First-principles data

| Formula | Space group | Functional | Computed band gap [eV] |
|---|---|---|---|
| GaAlAs2 | P41212 | hybrid DFT (HSE06) | 1.66 |